When Hf2GaN (hafnium gallium nitride) (space group P63/mmc) (temperature: 300, mass of: N, mass: 56.0) is calculated with Boltzmann equation in the hybrid HSE06, with N's mass set to 56 (remark: without scattering by electrons; metallic, and in good metals electrons carry most of the heat; the lattice part leaves out scattering by electrons, so may be too high), the lattice thermal conductivity along the b axis at 300 K from the Boltzmann transport equation in HSE06 with the atomic mass of one element changed is 13.11 W m⁻¹ K⁻¹ and the HSE06 phonon thermal conductivity in the c direction at 300 K from the Boltzmann transport equation with the mass of one atomic species changed is 9.39 W m⁻¹ K⁻¹.
We ran Boltzmann equation in the hybrid HSE06, with O's mass set to 64 on CoPt3O6 (cobalt platinum oxide) (space group Cmmm) (temperature: 300, mass of: O, mass: 64.0) (remark: without scattering by spins) and found that its lattice thermal conductivity along the b axis at 300 K from the Boltzmann transport equation in HSE06 with the atomic mass of one element changed is 13.05 W m⁻¹ K⁻¹ and its HSE06 phonon thermal conductivity in the c direction at 300 K from the Boltzmann transport equation with the mass of one atomic species changed is 27.18 W m⁻¹ K⁻¹.
We ran Boltzmann equation in the hybrid HSE06, with Nb's mass set to 184 on CuNbO3F (space group P-1) (temperature: 300, mass of: Nb, mass: 184.0) (remark: without scattering by spins) and found that its lattice thermal conductivity along the b axis at 300 K from the Boltzmann transport equation in HSE06 with the atomic mass of one element changed is 4.21 W m⁻¹ K⁻¹ and its HSE06 phonon thermal conductivity in the c direction at 300 K from the Boltzmann transport equation with the mass of one atomic species changed is 5.82 W m⁻¹ K⁻¹.
When brunogeierite (Fe2GeO4) (temperature: 300, mass of: O, mass: 4.0) is calculated with Boltzmann equation in the hybrid HSE06, with O's mass set to 4 (remark: without scattering by spins, k-mesh untested), the lattice thermal conductivity along the b axis at 300 K from the Boltzmann transport equation in HSE06 with the atomic mass of one element changed is 19.78 W m⁻¹ K⁻¹ and the HSE06 phonon thermal conductivity in the c direction at 300 K from the Boltzmann transport equation with the mass of one atomic species changed is 17.63 W m⁻¹ K⁻¹.
We ran Boltzmann equation in the hybrid HSE06, with Ga's mass set to 38 on Sc2GaP (scandium gallium phosphide) (space group Cmcm) (temperature: 300, mass of: Ga, mass: 38.0) (remark: without scattering by electrons; metallic, and in good metals electrons carry most of the heat; the lattice part leaves out scattering by electrons, so may be too high) and found that its lattice thermal conductivity along the b axis at 300 K from the Boltzmann transport equation in HSE06 with the atomic mass of one element changed is 6.69 W m⁻¹ K⁻¹ and its HSE06 phonon thermal conductivity in the c direction at 300 K from the Boltzmann transport equation with the mass of one atomic species changed is 19.45 W m⁻¹ K⁻¹.